Within r2SCAN+rVV10, the reaction CoCp2 → C10H9Co* + H* (by C-H scission; CoCp2 = bis(cyclopentadienyl)cobalt) on clean copper (111) surface (0.88 nm² cell) is found to have a dTS(C–H) of the bond cleaved in the reaction of 1.60 Å, a lower limit of the transition-state imaginary frequency of 1164 cm^-1 and a zero-point energy of the transition state less that of the separated reactants of -0.12 eV.

Within r2SCAN+rVV10, the reaction C6H6 → C6H5* + H* (by C-H scission) on clean ruthenium (0001) surface (1.01 nm² cell) is found to have a dTS(C–H) of the bond cleaved in the reaction of 1.64 Å, a lower limit of the transition-state imaginary frequency of 857 cm^-1 and a zero-point energy of the transition state less that of the separated reactants of -0.24 eV.

The reaction IiPr → C9H15N2* + H* (by C-H scission; IiPr = 1,3-diisopropylimidazol-2-ylidene) on clean molybdenum (110) surface (1.12 nm² cell) was studied in r2SCAN+rVV10, where its dTS(C–H) of the bond cleaved in the reaction equals 1.51 Å, its lower limit of the transition-state imaginary frequency equals 1098 cm^-1 and its zero-point energy of the transition state less that of the separated reactants equals -0.24 eV.

The etch step (*Si)2(*SiH)CH + HCl(g) → (*Si)2CH2 + *SiHCl (HCl breaking the C-Si dimer bond; C in place of the reacting Si atom) on H-terminated Si(100)-(2×1) (one H per dimer atom) (1.18 nm² cell) was studied in r2SCAN+rVV10, where its C-H distance at the transition state (a bond that the reaction forms) equals 1.27 Å, its Si-Cl distance at the transition state (a bond that the reaction forms) equals 3.08 Å, its scissile H–Cl bond length in the transition structure equals 1.82 Å, its scissile C–Si bond length in the transition structure equals 2.52 Å and its TS imaginary frequency (lower bound) equals 578 cm^-1.

The reaction MeSH → CH3S* + H* (by C-H scission; MeSH = methanethiol) on clean tungsten (110) surface (1.13 nm² cell) was studied in r2SCAN+rVV10, where its dTS(C–H) of the bond cleaved in the reaction equals 1.41 Å and its lower limit of the transition-state imaginary frequency equals 1088 cm^-1.

The reaction CH3* + H* → CH4(g) (recombinative desorption) at two top atoms that surface each other across a trough (Si-CH3 and Ge-H) on otherwise H-covered Si(110) (1.25 nm² cell) was studied in r2SCAN+rVV10, where its saddle-point distance R(C···H) of the bond formed in the reaction equals 1.29 Å, its TS bond length of the scissile Si-C bond equals 2.28 Å, its TS bond length of the scissile Ge-H bond equals 1.97 Å and its TS imaginary frequency (lower bound) equals 846 cm^-1.

The reaction CH3* + H* → CH4(g) (recombinative desorption) at a threefold atom at the trench's edge and the dimer atom that it bears (Ga-CH3 and As-H) on otherwise clean (001) surface of GaAs in the β2(2×4) structure (2.55 nm² cell) was studied in r2SCAN+rVV10 (remark: the surface rearranged as it relaxed), where its TS distance between the C and H atoms that become bonded equals 1.59 Å, its d(Ga–C) at the TS (bond cleaved) equals 2.14 Å, its d(As–H) at the TS (bond cleaved) equals 1.81 Å and its lower bound on the TS imaginary frequency equals 1178 cm^-1.

Within r2SCAN+rVV10, the reaction Hf(NEtMe)4 → C12H31HfN4* + H* (by C-H scission; Hf(NEtMe)4 = tetrakis(ethylmethylamido)hafnium) on bare Pt(111) (1.07 nm² cell) (remark: crowded by its periodic images; its electronic state is in doubt) is found to have a dTS(C–H) of the bond cleaved in the reaction of 1.57 Å, a lower limit of the transition-state imaginary frequency of 345 cm^-1 and a zero-point energy of the transition state less that of the separated reactants of -0.07 eV.

Within r2SCAN+rVV10, the reaction CH3(g) + H* → CH4(g) (abstraction by a radical) at a surface P atom on H-covered InP(001)-2×2 (one H on each dimer, 1.39 nm² cell) is found to have a TS distance between the C and H atoms that become bonded of 1.93 Å, a d(P–H) at the TS (bond cleaved) of 1.45 Å and a lower bound on the TS imaginary frequency of 92 cm^-1.

The reaction CH3(g) + H* → CH4(g) (abstraction by a radical) at a surface Al atom on AlN(0001) with adsorbed H (H on three top atoms in four, 1.00 nm² cell) was studied in r2SCAN+rVV10, where its TS distance between the C and H atoms that become bonded equals 1.88 Å, its d(Al–H) at the TS (bond cleaved) equals 1.77 Å and its lower bound on the TS imaginary frequency equals 393 cm^-1.

Within r2SCAN+rVV10, the reaction CH3* + H* → CH4(g) (recombinative desorption) at two neighbouring top atoms (Ga-CH3 and Ga-H) on otherwise H-passivated GaN(0001) slab in which one Si replaces the nearest like top-layer atom not bonded to the reactive site (H on three top atoms in four, 1.05 nm² cell) is found to have a TS distance between the C and H atoms that become bonded of 1.34 Å, a d(Ga–C) at the TS (bond cleaved) of 2.19 Å, a d(Ga–H) at the TS (bond cleaved) of 1.96 Å and a lower bound on the TS imaginary frequency of 1048 cm^-1.

The reaction Ti(NMe2)4 → C8H23N4Ti* + H* (by C-H scission; Ti(NMe2)4 = tetrakis(dimethylamido)titanium) on clean cobalt (0001) surface (0.84 nm² cell) was studied in r2SCAN+rVV10 (remark: crowded by its periodic images), where its dTS(C–H) of the bond cleaved in the reaction equals 1.54 Å, its lower limit of the transition-state imaginary frequency equals 991 cm^-1 and its zero-point energy of the transition state less that of the separated reactants equals -0.09 eV.

The reaction CH3(g) + H* → CH4(g) (abstraction by a radical) at a surface Si atom on H-covered (11-20) surface of 4H-SiC (1.07 nm² cell) was studied in r2SCAN+rVV10, where its TS distance between the C and H atoms that become bonded equals 1.65 Å, its d(Si–H) at the TS (bond cleaved) equals 1.60 Å and its lower bound on the TS imaginary frequency equals 760 cm^-1.

The reaction Me* → CH2* + H* (ligand's decomposition on a metal; following CH4 → Me* + H) on adsorbate-free Ir(111) (1.02 nm² cell) was studied in r2SCAN+rVV10, where its d(C–H) at the TS (bond cleaved) equals 1.52 Å and its lower bound on the TS imaginary frequency equals 735 cm^-1.

The reaction AlMe2(OiPr) → C5H12AlO* + H* (by C-H scission, on the surface's metal atoms; AlMe2(OiPr) = isopropoxodimethylaluminium) on clean (100)-oriented TiN surface (1.16 nm² cell) was studied in r2SCAN+rVV10, where its dTS(C–H) of the bond cleaved in the reaction equals 1.80 Å, its lower limit of the transition-state imaginary frequency equals 891 cm^-1 and its zero-point energy of the transition state less that of the separated reactants equals -0.11 eV.

The reaction Al(CH3)3(g) + H* → Al(CH3)2* + CH4(g) (exchange with a surface group; the molecule's C atom bonds to the surface group's H atom, and the rest of the molecule stays on the surface) at a surface N atom on GaN(000-1) with adsorbed H (H on three top atoms in four, 1.05 nm² cell) was studied in r2SCAN+rVV10, where its TS distance between the C and H atoms that become bonded equals 1.28 Å, its d(Al–C) at the TS (bond cleaved) equals 2.29 Å, its d(N–H) at the TS (bond cleaved) equals 1.52 Å and its lower bound on the TS imaginary frequency equals 943 cm^-1.